Mo2C [Pbcn], Al on Mo's site
functional: PBEsol on r2SCAN geometries
remark: not checked against measurements
Al impurity formation energy, referenced to bulk Al and bulk Mo: 0.51 eV

cubic Rh [Fm-3m, no. 225], free-standing 2.29 nm thick (110) film, 17 monolayers
functional: RPBE on rescaled r2SCAN geometries
remark: this method missed its lab check on elements' work functions
work function: 4.43 eV

LaCl3(10-10), reaction La* + THF(g) → La(THF)* at a top La atom (originally bonded to 8 Cl), 1.96 nm² cell
functional: r2SCAN+rVV10
remark: not checked against measurements
ligand-uptake reaction energy: -1.25 eV

CoSi2, open step along [11-2] on the (111) surface, fluorite structure, unreconstructed, terrace ending in a whole Si-Co-Si layer, one layer high, from the vicinal (132) surface with terraces 7.5 Å wide, second lowest-energy edge termination in PBEsol at midway chemical potentials, whose least coordinated atom is Si with 5 neighbours, stoichiometric, mean over the Si atoms with 7 neighbours within 2.76 Å
functional: DFT (PBEsol)
displacement u⊥ from the bulk lattice site (normal to the vicinal plane, positive outwards): -0.04 Å
average change from bulk in the lengths of bonds to neighboring atoms: -1.0 %

gaseous TeCl(SH), name: chloro(sulfanyl)tellurium
functional: ωB97M-V without VV10//ωB97X-D3(BJ)
permanent dipole moment (PDM): 1.91 D

CF3C(O)2CHC(O)CF(O)O* dissociation to CF3C(O)2CHC(O)CFO* + O* at the (111) surface of copper
functional: rev-vdW-DF2
remark: this method missed its lab check
barrier height from the adsorbed reactant to the transition state: 0.16 eV

an isolated pair of neutral As and Sb atoms, lowest electronic state found, classical scattering by the repulsive part of the potential, by centre-of-mass energy
functional: scalar-relativistic CCSD(T)
remark: not checked against measurements
transport cross section at 100 eV: 4.75 Å²
transport cross section at 300 eV: 3.02 Å²

gas-phase ion-pair formation e⁻ + MoF5(NHMe) → MoF5⁻ + NHMe⁺ (rearranged) + e⁻
functional: r2SCAN-D4//ωB97X-D3(BJ)
remark: not checked against measurements
thermodynamic threshold energy at 0 K: 5.71 eV

diamond cubic Si [Fd-3m, no. 227], Au–N defect pair (AuSi–NSi), charge +1, spin 1/2, about C1 symmetry, nucleus: Si with 4 Si at 2.35 to 2.36 Å, 7.84 Å from the atom with the most spin
functional: DD-PBE0 on HSE06 geometries
remark: the isotropic part lacks core polarization
isotropic HFCC of ²⁹Si: -13.8 MHz
anisotropic part b of the silicon-29 hyperfine interaction (where A∥ = a + 2b): -4.17 MHz

the gas-phase dissociative ionization e⁻ + InCl(OH)2 → InCl(OH)⁺ + OH + 2 e⁻
functional: B2GP-PLYP-D3(BJ)//ωB97X-D3(BJ)
remark: not checked against measurements
thermodynamic threshold energy at 0 K: 11.40 eV

baddeleyite (ZrO2), Cl–vacancy defect pair (ClO–VO), lowest-energy structure on the migration pathway
functional: HSE06 hybrid DFT
remark: a rival form or path lies close; not checked against measurements
algebraically smallest eigenvalue of Pij, the elastic dipole tensor, in the +3 charge state with EF at the valence-band edge (positive if the crystal expands): 8.5 eV
middle principal elastic dipole moment at charge +3, Fermi level at VBM (sign convention: positive expands the crystal): 11.9 eV
most positive principal value of the elastic dipole tensor for charge state +3, Fermi level pinned at the VBM (positive for an expansive defect): 17.7 eV

GaN (P63mc) with Mg on 6.25% of the Ga sites (2.7×10²¹ cm⁻³), periodic array of neutral dopants, at the undoped r2SCAN lattice, no spin-orbit coupling
functional: TASK on r2SCAN geometries
remark: not checked against measurements
total magnetic moment per dopant: 0.48 μB
Mg magnetic moment: 0.01 μB
local magnetic moment on the neighbors of Mg: 0.30 μB